baddeleyite-type hafnia, indium–lithium complex (In_{Hf}–Li_{i}), charge -1, spin 1/2, about C1 symmetry, nucleus: O with 4 Hf at 2.14 to 2.24 Å, 3.84 Å from the atom with the most spin by r2SCAN on HSE06 geometries (remark: this charge is never the stable one; in a test radical the isotropic part was over 25% off the all-electron value) -> a_iso(¹⁷O) -4.91 MHz, anisotropic part b of the ¹⁷O hyperfine interaction (A∥ = a_iso + 2b) -3.37 MHz